Simulation summary

Within ωB97M-V//ωB97X-D3(BJ), the gas-phase ion-pair formation e⁻ + MgCpBr → MgCp⁺ + Br⁻ + e⁻ (remark: not checked against measurements) is found to have a thermochemical threshold energy at 0 K of 7.51 eV.

the gas-phase dissociative electron attachment e⁻ + ZrMeF → ZrMe + F⁻ was studied in r²SCAN-D4//ωB97X-D3(BJ) (remark: not checked against measurements; a ground state's spin is unsure), where its thermochemical threshold energy at 0 K equals 3.53 eV.

Within CCSD(T)//ωB97X-D3(BJ), dissociative ionization of gaseous PH(CF3) to PH⁺ + CF3 + 2e⁻ by electron impact (remark: not checked against measurements) is found to have a thermochemical threshold energy at 0 K of 12.94 eV.

Within B2GP-PLYP-D3(BJ)//ωB97X-D3(BJ), dissociative electron attachment to gas-phase WCl4(OH) yielding WCl3(OH)⁻ + Cl (remark: not checked against measurements) is found to have a thermochemical threshold energy at 0 K of 1.31 eV.

Within r²SCAN-D4//ωB97X-D3(BJ), the gas-phase dissociative ionization e⁻ + Sn(nBu)Cl2 → Sn(nBu)Cl + Cl⁺ + 2 e⁻ (remark: not checked against measurements) is found to have a thermochemical threshold energy at 0 K of 15.77 eV.

Within r²SCAN-D4//ωB97X-D3(BJ), the gas-phase dissociative ionization e⁻ + AlCl3(thf) → AlCl3⁺ + THF + 2 e⁻ (thf: tetrahydrofuran) (remark: not checked against measurements) is found to have a thermochemical threshold energy at 0 K of 12.71 eV.

Within B2GP-PLYP-D3(BJ)//ωB97X-D3(BJ), the electron-induced cleavage of a free BF(OH2) molecule into neutral BF, the H2O⁺ fragment ion and 2 outgoing electrons (remark: not checked against measurements; the neutral has a lower form) is found to have a thermochemical threshold energy at 0 K of 12.52 eV.

Within CCSD(T)//ωB97X-D3(BJ), the electron-attachment-induced cleavage of vapor-phase GeClI into neutral GeI and the atomic chlorine anion (remark: not checked against measurements) is found to have a thermochemical threshold energy at 0 K of 0.36 eV.

Within ωB97M-V//ωB97X-D3(BJ), the gas-phase dissociative ionization e⁻ + TiCpBr3 → TiBr3⁺ + Cp + 2 e⁻ (remark: not checked against measurements) is found to have a thermochemical threshold energy at 0 K of 11.94 eV.

Within PBE0-D3(BJ)//ωB97X-D3(BJ), the polar dissociation of an isolated C2F5Br molecule to CF2Br⁺ and CF3⁻ by electron impact (parent molecule: bromopentafluoroethane) (remark: not checked against measurements) is found to have a thermochemical threshold energy at 0 K of 10.59 eV.

the gas-phase dissociative electron attachment e⁻ + HfCl4(OMe2) → HfCl4⁻ + Me2O was studied in ωB97M-V//ωB97X-D3(BJ) (remark: not checked against measurements), where its thermochemical threshold energy at 0 K equals -0.39 eV.

the gas-phase dissociative electron attachment e⁻ + YCl2(SMe) → YCl2⁻ + SMe was studied in r²SCAN-D4//ωB97X-D3(BJ) (remark: not checked against measurements), where its thermochemical threshold energy at 0 K equals 2.51 eV.

the gas-phase dissociative electron attachment e⁻ + TiCpBr3 → TiBr3 + Cp⁻ was studied in r²SCAN-D4//ωB97X-D3(BJ) (remark: not checked against measurements), where its thermochemical threshold energy at 0 K equals 1.54 eV.

Within ωB97M-V//ωB97X-D3(BJ), dissociative electron attachment to gas-phase TaOI2 yielding TaI2⁻ + O (remark: not checked against measurements; a ground state's spin is unsure) is found to have a thermochemical threshold energy at 0 K of 6.05 eV.

Within B2GP-PLYP-D3(BJ)//ωB97X-D3(BJ), the gas-phase dissociative ionization e⁻ + AlCl2(OPh) → AlCl2⁺ + OPh + 2 e⁻ (remark: not checked against measurements; spin-contaminated) is found to have a thermochemical threshold energy at 0 K of 12.11 eV.

the gas-phase dissociative ionization e⁻ + SbMe2(NCO) → SbMe2⁺ + NCO + 2 e⁻ was studied in r²SCAN-D4//ωB97X-D3(BJ) (remark: not checked against measurements), where its thermochemical threshold energy at 0 K equals 11.01 eV.

Within ωB97M-V//ωB97X-D3(BJ), the gas-phase dissociative ionization e⁻ + OSiMe3 → Si(O)Me2 + CH3⁺ + 2 e⁻ (parent molecule: trimethylsiloxyl radical) (remark: not checked against measurements) is found to have a thermochemical threshold energy at 0 K of 10.85 eV.

the gas-phase dissociative ionization e⁻ + tBuSH → (CH3)2CSH⁺ + CH3 + 2 e⁻ (parent molecule: tert-butanethiol) was studied in PBE0-D3(BJ)//ωB97X-D3(BJ) (remark: not checked against measurements), where its thermochemical threshold energy at 0 K equals 9.82 eV.

the gas-phase dissociative ionization e⁻ + tBuNHNH2 → CH3C(CH2)(CH3)NHNH2 + H⁺ + 2 e⁻ (parent molecule: tert-butylhydrazine) was studied in PBE0-D3(BJ)//ωB97X-D3(BJ), where its thermochemical threshold energy at 0 K equals 17.78 eV.

the gas-phase ion-pair formation e⁻ + disilazane → SiH3NHSiH2⁺ + H⁻ + e⁻ was studied in PBE0-D3(BJ)//ωB97X-D3(BJ) (remark: not checked against measurements), where its thermochemical threshold energy at 0 K equals 9.79 eV.

Within PBE0-D3(BJ)//ωB97X-D3(BJ), the gas-phase dipolar dissociation e⁻ + Zn(NH2) → Zn⁺ + NH2⁻ + e⁻ (remark: not checked against measurements) is found to have a thermochemical threshold energy at 0 K of 9.81 eV.

the gas-phase dissociative ionization e⁻ + GeCl3(OtBu) → GeCl3⁺ + OtBu + 2 e⁻ was studied in PBE0-D3(BJ)//ωB97X-D3(BJ) (remark: not checked against measurements), where its thermochemical threshold energy at 0 K equals 12.02 eV.

the gas-phase dissociative ionization e⁻ + Mo(EtCp)2H → Mo(EtCp)2⁺ + H + 2 e⁻ was studied in PBE0-D3(BJ)//ωB97X-D3(BJ) (remark: not checked against measurements), where its thermochemical threshold energy at 0 K equals 8.17 eV.

Within CCSD(T)//ωB97X-D3(BJ), the reaction ZrF(NH2)(g) + e⁻ → ZrF(g) + NH2⁻(g) (remark: not checked against measurements; a ground state's spin is unsure) is found to have a thermochemical threshold energy at 0 K of 3.42 eV.

Within r²SCAN-D4//ωB97X-D3(BJ), the gas-phase dissociative ionization e⁻ + SiBr(OMe) → Si(OMe)⁺ + Br + 2 e⁻ (remark: not checked against measurements) is found to have a thermochemical threshold energy at 0 K of 10.35 eV.

Within PBE0-D3(BJ)//ωB97X-D3(BJ), the ionizing collision of an electron with a free RuBr2 molecule producing RuBr + Br⁺ + 2e (remark: not checked against measurements; includes a large, rough spin-orbit shift) is found to have a thermochemical threshold energy at 0 K of 15.13 eV.

the gas-phase dissociative ionization e⁻ + AlH(nPr) → AlH⁺ + nPr + 2 e⁻ was studied in CCSD(T)//ωB97X-D3(BJ) (remark: not checked against measurements), where its thermochemical threshold energy at 0 K equals 10.01 eV.

the gas-phase dissociative electron attachment e⁻ + V(OiPr)3 → V(OiPr)2 + OiPr⁻ was studied in B2GP-PLYP-D3(BJ)//ωB97X-D3(BJ) (remark: not checked against measurements), where its thermochemical threshold energy at 0 K equals 1.77 eV.

electron-impact cracking of RuCl2Br2 gas to RuCl2Br⁺ + Br + 2e⁻ was studied in r²SCAN-D4//ωB97X-D3(BJ) (remark: not checked against measurements; a ground state's spin is unsure), where its thermochemical threshold energy at 0 K equals 11.26 eV.

the gas-phase ion-pair formation e⁻ + W(CO)5(NCMe) → W(CO)4(NCMe)⁻ + CO⁺ + e⁻ (NCMe: acetonitrile) was studied in PBE0-D3(BJ)//ωB97X-D3(BJ) (remark: not checked against measurements), where its thermochemical threshold energy at 0 K equals 14.54 eV.

Within PBE0-D3(BJ)//ωB97X-D3(BJ), the gas-phase dissociative ionization e⁻ + SiF3(dmp) → SiF3⁺ + dmp + 2 e⁻ (dmp: 3-dimethylaminopropyl) (remark: not checked against measurements) is found to have a thermochemical threshold energy at 0 K of 13.46 eV.

Within CCSD(T)//ωB97X-D3(BJ), the gas-phase ion-pair formation e⁻ + (SiH2O)3 → H5O3Si3⁺ (SMILES O1[SiH]O[SiH2]O[SiH2]1) + H⁻ + e⁻ (parent molecule: cyclotrisiloxane) (remark: not checked against measurements) is found to have a thermochemical threshold energy at 0 K of 10.04 eV.